Computed values

At the binary-encounter-Bethe (BEB) theory on Hartree-Fock orbitals with an ωB97M-V threshold level, gaseous Cu(OAc)2 (name: bis(acetato)copper) (remark: not checked against measurements; its ionization threshold is unsure; Hartree-Fock's electronic state may differ from DFT's) shows a total electron impact ionisation cross-section at 10 eV of 0.00561 Å², a total electron impact ionisation cross-section at 12 eV of 0.0750 Å², a total electron impact ionisation cross-section at 15 eV of 0.684 Å², a total electron impact ionisation cross-section at 20 eV of 3.16 Å², a total electron impact ionisation cross-section at 30 eV of 8.03 Å² and a total electron impact ionisation cross-section at 50 eV of 13.0 Å².
At the binary-encounter-Bethe (BEB) theory on Hartree-Fock orbitals with an ωB97M-V threshold level, gaseous GeH3(NH2) (name: aminogermane) (remark: not checked against measurements) shows a total electron impact ionisation cross-section at 10 eV of 0.0259 Å², a total electron impact ionisation cross-section at 12 eV of 0.291 Å², a total electron impact ionisation cross-section at 15 eV of 1.11 Å², a total electron impact ionisation cross-section at 20 eV of 2.78 Å², a total electron impact ionisation cross-section at 30 eV of 5.16 Å² and a total electron impact ionisation cross-section at 50 eV of 6.88 Å².
According to binary-encounter-Bethe (BEB) theory on Hartree-Fock orbitals with an ωB97M-V threshold, gaseous Ru(OH)4 (name: tetrahydroxoruthenium) (remark: not checked against measurements; Hartree-Fock's electronic state may differ from DFT's) has a total electron impact ionisation cross-section at 10 eV of 0.0575 Å², a total electron impact ionisation cross-section at 12 eV of 0.242 Å², a total electron impact ionisation cross-section at 15 eV of 0.792 Å², a total electron impact ionisation cross-section at 20 eV of 2.73 Å², a total electron impact ionisation cross-section at 30 eV of 6.29 Å² and a total electron impact ionisation cross-section at 50 eV of 9.73 Å².
According to binary-encounter-Bethe (BEB) theory on Hartree-Fock orbitals with an ωB97M-V threshold, gaseous PbH3 (name: lead trihydride) (remark: not checked against measurements; too low, as an outer core shell is left out) has a total electron impact ionisation cross-section at 10 eV of 0.322 Å², a total electron impact ionisation cross-section at 12 eV of 0.757 Å², a total electron impact ionisation cross-section at 15 eV of 1.97 Å², a total electron impact ionisation cross-section at 20 eV of 3.49 Å², a total electron impact ionisation cross-section at 30 eV of 5.21 Å² and a total electron impact ionisation cross-section at 50 eV of 5.94 Å².
According to binary-encounter-Bethe (BEB) theory on Hartree-Fock orbitals with an ωB97M-V threshold, gaseous Sn(SiH3)4 (name: tetrakis(silyl)tin) (remark: not checked against measurements) has a total electron impact ionisation cross-section at 10 eV of 0.594 Å², a total electron impact ionisation cross-section at 12 eV of 2.14 Å², a total electron impact ionisation cross-section at 15 eV of 5.29 Å², a total electron impact ionisation cross-section at 20 eV of 11.1 Å², a total electron impact ionisation cross-section at 30 eV of 18.4 Å² and a total electron impact ionisation cross-section at 50 eV of 22.3 Å².
According to binary-encounter-Bethe (BEB) theory on Hartree-Fock orbitals with an ωB97M-V threshold, gaseous AlCl2(NEtMe) (name: dichloro(ethylmethylamido)aluminium) (remark: not checked against measurements) has a total electron impact ionisation cross-section at 10 eV of 0.196 Å², a total electron impact ionisation cross-section at 12 eV of 0.516 Å², a total electron impact ionisation cross-section at 15 eV of 2.02 Å², a total electron impact ionisation cross-section at 20 eV of 6.29 Å², a total electron impact ionisation cross-section at 30 eV of 12.4 Å² and a total electron impact ionisation cross-section at 50 eV of 17.5 Å².
At the binary-encounter-Bethe (BEB) theory on Hartree-Fock orbitals with an ωB97M-V threshold level, gaseous NS (name: nitrogen monosulfide) (remark: not checked against measurements) shows a total electron impact ionisation cross-section at 10 eV of 0.0834 Å², a total electron impact ionisation cross-section at 12 eV of 0.258 Å², a total electron impact ionisation cross-section at 15 eV of 0.665 Å², a total electron impact ionisation cross-section at 20 eV of 1.67 Å², a total electron impact ionisation cross-section at 30 eV of 3.17 Å² and a total electron impact ionisation cross-section at 50 eV of 4.39 Å².
According to binary-encounter-Bethe (BEB) theory on Hartree-Fock orbitals with an ωB97M-V threshold, gaseous TiCl3(acac) (name: (acetylacetonato)trichlorotitanium) (remark: not checked against measurements; Hartree-Fock's electronic state may differ from DFT's) has a total electron impact ionisation cross-section at 10 eV of 0.0454 Å², a total electron impact ionisation cross-section at 12 eV of 0.426 Å², a total electron impact ionisation cross-section at 15 eV of 2.56 Å², a total electron impact ionisation cross-section at 20 eV of 7.77 Å², a total electron impact ionisation cross-section at 30 eV of 15.8 Å² and a total electron impact ionisation cross-section at 50 eV of 22.9 Å².
According to binary-encounter-Bethe (BEB) theory on Hartree-Fock orbitals with an ωB97M-V threshold, gaseous MoH2 (name: molybdenum dihydride) (remark: not checked against measurements; Hartree-Fock's electronic state may differ from DFT's) has a total electron impact ionisation cross-section at 10 eV of 0.223 Å², a total electron impact ionisation cross-section at 12 eV of 0.786 Å², a total electron impact ionisation cross-section at 15 eV of 2.14 Å², a total electron impact ionisation cross-section at 20 eV of 3.85 Å², a total electron impact ionisation cross-section at 30 eV of 5.67 Å² and a total electron impact ionisation cross-section at 50 eV of 6.69 Å².
According to binary-encounter-Bethe (BEB) theory on Hartree-Fock orbitals with an ωB97M-V threshold, gaseous Nb(NtBu)H3 (name: (tert-butylimido)trihydridoniobium) (remark: not checked against measurements; Hartree-Fock's electronic state may differ from DFT's) has a total electron impact ionisation cross-section at 10 eV of 0.0615 Å², a total electron impact ionisation cross-section at 12 eV of 0.605 Å², a total electron impact ionisation cross-section at 15 eV of 2.57 Å², a total electron impact ionisation cross-section at 20 eV of 6.87 Å², a total electron impact ionisation cross-section at 30 eV of 12.8 Å² and a total electron impact ionisation cross-section at 50 eV of 17.5 Å².
At the binary-encounter-Bethe (BEB) theory on Hartree-Fock orbitals with an ωB97M-V threshold level, gaseous CH2FI (name: fluoroiodomethane) (remark: not checked against measurements) shows a total electron impact ionisation cross-section at 10 eV of 0.0512 Å², a total electron impact ionisation cross-section at 12 eV of 0.779 Å², a total electron impact ionisation cross-section at 15 eV of 2.02 Å², a total electron impact ionisation cross-section at 20 eV of 3.75 Å², a total electron impact ionisation cross-section at 30 eV of 6.17 Å² and a total electron impact ionisation cross-section at 50 eV of 8.00 Å².
At the binary-encounter-Bethe (BEB) theory on Hartree-Fock orbitals with an ωB97M-V threshold level, gaseous AlMe2(OtBu) (name: (tert-butoxo)dimethylaluminium) (remark: not checked against measurements) shows a total electron impact ionisation cross-section at 10 eV of 0.0745 Å², a total electron impact ionisation cross-section at 12 eV of 0.450 Å², a total electron impact ionisation cross-section at 15 eV of 1.91 Å², a total electron impact ionisation cross-section at 20 eV of 6.59 Å², a total electron impact ionisation cross-section at 30 eV of 13.4 Å² and a total electron impact ionisation cross-section at 50 eV of 19.2 Å².
At the binary-encounter-Bethe (BEB) theory on Hartree-Fock orbitals with an ωB97M-V threshold level, gaseous NiMe (name: methylnickel) (remark: not checked against measurements; Hartree-Fock's electronic state may differ from DFT's) shows a total electron impact ionisation cross-section at 10 eV of 0.310 Å², a total electron impact ionisation cross-section at 12 eV of 0.756 Å², a total electron impact ionisation cross-section at 15 eV of 1.50 Å², a total electron impact ionisation cross-section at 20 eV of 2.83 Å², a total electron impact ionisation cross-section at 30 eV of 4.62 Å² and a total electron impact ionisation cross-section at 50 eV of 6.00 Å².
According to binary-encounter-Bethe (BEB) theory on Hartree-Fock orbitals with an ωB97M-V threshold, gaseous AsF (name: arsenic monofluoride) (remark: not checked against measurements) has a total electron impact ionisation cross-section at 10 eV of 0.136 Å², a total electron impact ionisation cross-section at 12 eV of 0.549 Å², a total electron impact ionisation cross-section at 15 eV of 1.10 Å², a total electron impact ionisation cross-section at 20 eV of 1.98 Å², a total electron impact ionisation cross-section at 30 eV of 3.32 Å² and a total electron impact ionisation cross-section at 50 eV of 4.36 Å².
At the binary-encounter-Bethe (BEB) theory on Hartree-Fock orbitals with an ωB97M-V threshold level, gaseous GeH2(OH) (name: dihydrido(hydroxo)germanium) (remark: not checked against measurements) shows a total electron impact ionisation cross-section at 10 eV of 0.203 Å², a total electron impact ionisation cross-section at 12 eV of 0.459 Å², a total electron impact ionisation cross-section at 15 eV of 1.06 Å², a total electron impact ionisation cross-section at 20 eV of 2.34 Å², a total electron impact ionisation cross-section at 30 eV of 4.21 Å² and a total electron impact ionisation cross-section at 50 eV of 5.61 Å².
At the binary-encounter-Bethe (BEB) theory on Hartree-Fock orbitals with an ωB97M-V threshold level, gaseous ReCl3 (name: rhenium trichloride) (remark: not checked against measurements; Hartree-Fock's electronic state may differ from DFT's) shows a total electron impact ionisation cross-section at 10 eV of 0.0742 Å², a total electron impact ionisation cross-section at 12 eV of 0.251 Å², a total electron impact ionisation cross-section at 15 eV of 1.50 Å², a total electron impact ionisation cross-section at 20 eV of 4.85 Å², a total electron impact ionisation cross-section at 30 eV of 9.24 Å² and a total electron impact ionisation cross-section at 50 eV of 12.8 Å².
At the binary-encounter-Bethe (BEB) theory on Hartree-Fock orbitals with an ωB97M-V threshold level, gaseous Zn(NHMe)2 (name: bis(methylamido)zinc) (remark: not checked against measurements) shows a total electron impact ionisation cross-section at 10 eV of 0.626 Å², a total electron impact ionisation cross-section at 12 eV of 1.30 Å², a total electron impact ionisation cross-section at 15 eV of 2.50 Å², a total electron impact ionisation cross-section at 20 eV of 5.21 Å², a total electron impact ionisation cross-section at 30 eV of 9.22 Å² and a total electron impact ionisation cross-section at 50 eV of 12.8 Å².
According to binary-encounter-Bethe (BEB) theory on Hartree-Fock orbitals with an ωB97M-V threshold, gaseous In(OH)2 (name: dihydroxoindium) (remark: not checked against measurements) has a total electron impact ionisation cross-section at 10 eV of 0.135 Å², a total electron impact ionisation cross-section at 12 eV of 0.330 Å², a total electron impact ionisation cross-section at 15 eV of 0.975 Å², a total electron impact ionisation cross-section at 20 eV of 2.37 Å², a total electron impact ionisation cross-section at 30 eV of 4.42 Å² and a total electron impact ionisation cross-section at 50 eV of 6.57 Å².
According to binary-encounter-Bethe (BEB) theory on Hartree-Fock orbitals with an ωB97M-V threshold, gaseous SiClBrI2 (name: bromochlorodiiodosilane) (remark: not checked against measurements) has a total electron impact ionisation cross-section at 10 eV of 0.0630 Å², a total electron impact ionisation cross-section at 12 eV of 1.07 Å², a total electron impact ionisation cross-section at 15 eV of 4.12 Å², a total electron impact ionisation cross-section at 20 eV of 9.19 Å², a total electron impact ionisation cross-section at 30 eV of 15.1 Å² and a total electron impact ionisation cross-section at 50 eV of 18.9 Å².
According to binary-encounter-Bethe (BEB) theory on Hartree-Fock orbitals with an ωB97M-V threshold, gaseous TiH2F (name: fluorodihydridotitanium) (remark: not checked against measurements; Hartree-Fock's electronic state may differ from DFT's; an electronic state is unsure) has a total electron impact ionisation cross-section at 10 eV of 0.0648 Å², a total electron impact ionisation cross-section at 12 eV of 0.279 Å², a total electron impact ionisation cross-section at 15 eV of 0.968 Å², a total electron impact ionisation cross-section at 20 eV of 2.10 Å², a total electron impact ionisation cross-section at 30 eV of 3.72 Å² and a total electron impact ionisation cross-section at 50 eV of 4.93 Å².
According to binary-encounter-Bethe (BEB) theory on Hartree-Fock orbitals with an ωB97M-V threshold, gaseous WCl5(NHMe) (name: pentachloro(methylamido)tungsten) (remark: not checked against measurements; Hartree-Fock's electronic state may differ from DFT's) has a total electron impact ionisation cross-section at 10 eV of 2.75e-05 Å², a total electron impact ionisation cross-section at 12 eV of 0.279 Å², a total electron impact ionisation cross-section at 15 eV of 2.43 Å², a total electron impact ionisation cross-section at 20 eV of 7.90 Å², a total electron impact ionisation cross-section at 30 eV of 15.7 Å² and a total electron impact ionisation cross-section at 50 eV of 22.2 Å².
According to binary-encounter-Bethe (BEB) theory on Hartree-Fock orbitals with an ωB97M-V threshold, gaseous Pd(acac)2 (name: bis(acetylacetonato)palladium) (remark: not checked against measurements; Hartree-Fock's electronic state may differ from DFT's) has a total electron impact ionisation cross-section at 10 eV of 0.454 Å², a total electron impact ionisation cross-section at 12 eV of 1.20 Å², a total electron impact ionisation cross-section at 15 eV of 3.20 Å², a total electron impact ionisation cross-section at 20 eV of 9.19 Å², a total electron impact ionisation cross-section at 30 eV of 19.3 Å² and a total electron impact ionisation cross-section at 50 eV of 28.7 Å².
At the binary-encounter-Bethe (BEB) theory on Hartree-Fock orbitals with an ωB97M-V threshold level, gaseous In(OiPr) (name: isopropoxoindium) (remark: not checked against measurements) shows a total electron impact ionisation cross-section at 10 eV of 0.322 Å², a total electron impact ionisation cross-section at 12 eV of 0.923 Å², a total electron impact ionisation cross-section at 15 eV of 2.20 Å², a total electron impact ionisation cross-section at 20 eV of 5.01 Å², a total electron impact ionisation cross-section at 30 eV of 9.07 Å² and a total electron impact ionisation cross-section at 50 eV of 12.7 Å².
According to binary-encounter-Bethe (BEB) theory on Hartree-Fock orbitals with an ωB97M-V threshold, gaseous InMe3(PH3) (name: trimethyl(phosphine)indium) (remark: not checked against measurements) has a total electron impact ionisation cross-section at 10 eV of 0.539 Å², a total electron impact ionisation cross-section at 12 eV of 1.45 Å², a total electron impact ionisation cross-section at 15 eV of 3.22 Å², a total electron impact ionisation cross-section at 20 eV of 7.57 Å², a total electron impact ionisation cross-section at 30 eV of 13.3 Å² and a total electron impact ionisation cross-section at 50 eV of 17.8 Å².